* 3/4-ML F-covered AlN(0001) (ML = one F per top Al), reaction Al* + F* + C2H6(g) → Al(C2H5)* + HF(g) at a top Al atom (originally bonded to 3 N and 3 F), cell area 1.33 nm²: rev-vdW-DF2//r2SCAN+rVV10 (remark: not checked against measurements; the polar slab has an unscreened field) energy of reaction for ligand uptake 1.82 eV
* α-cristobalite SiO2(101) surface with 4.9 single silanol groups per nm², band of the rock of CH3 bonded to Si (the highest in wavenumber of 3 such; 3 modes per cell) at the reacting site before the step O-SiMe3* + MoO2Cl2 → O-MoO2Cl* + SiMe3Cl (earlier: SiMe3(NMe2) binds at O-H and loses NMe2 as HNMe2), simulation cell of 1.6 nm²: DFT (PBEsol) (remark: not checked against measurements; rough, from few k-points) integrated IR absorption intensity per cell, summed over both in-plane polarisations 370 km/mol
* sphalerite-type CdTe, Br replacing Te: r2SCAN+rVV10 Q_Bader(Br), q = +1 -0.61 e
* Al(CH3CH(CH2)CH3)2Br adsorbed on Al-terminated D0₂₃-ZrAl3(110): rev-vdW-DF2 (remark: some starts fell apart, so it may be short-lived) longest C-C bond length in the adsorbate 1.55 Å
* Al3 V1 (space group I4/mmm), anti-site disordering, D0₂₂, LRO parameter 0.00 on a scale from 0 (random) to 1 (ordered), ferromagnetic initial moments: DFT (PBEsol) (remark: a cell changed shape, which a film might not allow) average magnitude of the atomic magnetic moments 0.00 Bohr magnetons, largest local magnetic moment magnitude 0.23 Bohr magnetons
* C1 Si1 (space group F-43m), Al_Si at the C core of the 90° Shockley partial dislocation, Burgers vector 1/6⟨112⟩, line along ⟨110⟩, glide plane (111), core structure: glide set, with the double-period reconstruction, one defect per 12.3 Å of line: DFT (r2SCAN) shortest bond length of Al at the dislocation core in the -1 charge state 1.98 Å, Löwdin atomic charge of Al at the dislocation core (defect charge state -1) 0.83 e, core-centre distance of the minimum-energy site, charge -1 3.6 Å, excess Voronoi volume, in the undecorated dislocation core, of the lowest-energy site for defect charge -1 6.6 %
* TiF4* → TiF3* + F* on H-precovered, Al-terminated Al3Ti(110) (17.1 H/nm²), A = 1.4 nm²: rev-vdW-DF2 (remark: this method missed its lab check on clean surfaces' barriers; the layer rearranges into a higher form than its reference, and a lower one may exist; the search may have missed a lower arrangement of the layer; it binds differently on the clean surface) transition-state energy relative to that on the clean surface, both referenced to the gas phase 0.73 eV
* cubic Y2O3, defect pair of Hf replacing Y and N replacing O, charge +1, spin 1/2, on the Y site with 6 O at a mean 2.28 Å, about C1 symmetry, nucleus: Y with 5 O at 2.24 to 2.33 Å and 1 N at 2.40 Å, 2.4 Å from the atom with the most spin: PBEsol on HSE06 geometries (remark: the isotropic part lacks core polarization) ⁸⁹Y isotropic hyperfine coupling constant 4.92 MHz, ⁸⁹Y dipolar hyperfine coupling constant T (A∥ = A_iso + 2T) -0.30 MHz